Calculated properties

When the reaction Ru(cymene)(chd·H)* + H2 → RuH(cymene)(chd·H)* + H* (with that H on an atom that held the fragment, and then RuC16H24 leaves to the gas) on amorphous TiO2 with 4.1 OH per nm², carrying the product of O-H* + Ru(cymene)(chd) → O-Ru(cymene)(chd·H)* (1.46 nm² cell, gas at 10 Pa) is calculated with transition-state theory on rev-vdW-DF2//r2SCAN+rVV10 (remark: not checked against measurements; a lower path may exist; one patch of a glass that a learned potential made), the log10 of the rate constant of the reaction from the adsorbed state in s⁻¹ (250 °C) is 0.0. We ran transition-state theory on optB88-vdW//r2SCAN+rVV10 on the reaction [C5H14NSi]* + Mo(MeCp)(CO)2(NO) → MeCp* + [C5H14NSi]Mo(CO)2(NO)* (Mo(MeCp)(CO)2(NO) = dicarbonyl(methylcyclopentadienyl)(nitrosyl)molybdenum) at a full inhibitor layer of (dimethylamino)trimethylsilane (bound by SiMe3(NMe2) → SiC5H14N* + ½ H2; 2.0 per nm²) on pristine Mo(110) (1.54 nm² surface unit cell, gas-phase pressure of 10 Pa) (remark: not checked against measurements; from a constrained structure, not a true saddle; with estimated vibrations) and found that its log10 of the rate constant of the reaction from the adsorbed state in s⁻¹ (250 °C) is -10.6. When the reaction Si-H* + MoOCl4 → Si-(MoOCl4·H)* on H-passivated Si(100)-2×1 with each dimer atom bonded to one H (1.18 nm² surface unit cell, gas-phase pressure of 10 Pa) is calculated with transition-state theory on rev-vdW-DF2//r2SCAN+rVV10 (remark: this method missed its lab check on sticking probabilities; a higher saddle may lie on the way; an electron probably moves on adsorption; its electronic state is in doubt; with estimated vibrations), the log10 of the rate constant of the reaction from the adsorbed state in s⁻¹ (250 °C) is 5.5. We ran transition-state theory on HSE06-D3(BJ)//r2SCAN+rVV10 on the reaction O-H* + Hf(NMe2)4 → O-Hf(NMe2)3* + HNMe2 (Hf(NMe2)4 = tetrakis(dimethylamido)hafnium) at a full inhibitor layer of butanethiol (bound by BuSH + OH* → C4H9S* + H2O; 5.8 per nm²), less one molecule per cell, on hydroxylated h-La2O3(0001) with 10.0 OH nm⁻² (1.20 nm² surface unit cell, gas-phase pressure of 10 Pa) (remark: not checked against measurements; from a constrained structure, not a true saddle; the slab has a lower form; the surface has many forms, and lower ones may exist; with estimated vibrations) and found that its log10 of the rate constant of the reaction from the adsorbed state in s⁻¹ (250 °C) is -39.5. When the reaction N-H* + MoCp2H2 → N-MoH2(C5H5)* + CpH (MoCp2H2 = bis(cyclopentadienyl)dihydridomolybdenum) at a full inhibitor layer of acetic acid (bound by AcOH + NH2* → C2H3O2* + NH3; 4.3 per nm²) on a-Si3N4 slab terminated by NH2 (4.3 nm⁻²) and NH (4.3 nm⁻²) (1.16 nm² surface unit cell, gas-phase pressure of 10 Pa) is calculated with transition-state theory on rev-vdW-DF2//r2SCAN+rVV10 (remark: not checked against measurements; from a constrained structure, not a true saddle; its edge-sharing tetrahedra may be unusually reactive; one patch of a glass that a learned potential made; the slab has a lower form; with estimated vibrations), the log10 of the rate constant of the reaction from the adsorbed state in s⁻¹ (250 °C) is -19.3. When the reaction O-H* + MoO2(acac)2 → O-MoO2(acac)* + Hacac (MoO2(acac)2 = bis(acetylacetonato)dioxomolybdenum) at a full inhibitor layer of aniline (bound by aniline + OH* → C6H6N* + H2O; 4.5 per nm²), less one molecule per cell, on amorphous Al2O3 with 7.2 OH/nm² (1.11 nm² surface unit cell, gas-phase pressure of 10 Pa) is calculated with transition-state theory on rev-vdW-DF2//r2SCAN+rVV10 (remark: not checked against measurements; a higher saddle may lie on the way; crowded by its periodic images; from a constrained structure, not a true saddle; one patch of a glass that a learned potential made; the slab has a lower form; the top may be a constrained point on the way into the layer; with estimated vibrations), the log10 of the rate constant of the reaction from the adsorbed state in s⁻¹ (250 °C) is -26.6. We ran transition-state theory on rev-vdW-DF2//r2SCAN+rVV10 on the reaction HfI4 → HfI3* + I* at a full inhibitor layer of ethanol (bound by EtOH → C2H5O* + ½ H2; 5.7 per nm²) on pristine Ru(0001) (1.57 nm² surface unit cell, gas-phase pressure of 10 Pa) (remark: not checked against measurements; an inhibitor lifts off the surface, over an unknown barrier; from a constrained structure, not a true saddle; includes a rearrangement of the surface; other bonds change too; the inhibitors move aside, over an unknown barrier; the top may be a constrained point on the way into the layer; with estimated vibrations) and found that its log10 of the rate constant of the reaction from the adsorbed state in s⁻¹ (250 °C) is 0.9. When the reaction CoCp(CO)2 → Co(CO)2* + C5H5* (CoCp(CO)2 = dicarbonyl(cyclopentadienyl)cobalt) at a full inhibitor layer of aniline (bound by aniline → C6H6N* + ½ H2; 2.0 per nm²), less one molecule per cell, on bare Co(0001) (1.47 nm² cell, gas at 10 Pa) is calculated with transition-state theory on optB88-vdW//r2SCAN+rVV10 (remark: not checked against measurements; from a constrained structure, not a true saddle; other bonds change too; with estimated vibrations), the log10 of the rate constant of the reaction from the adsorbed state in s⁻¹ (250 °C) is -0.6.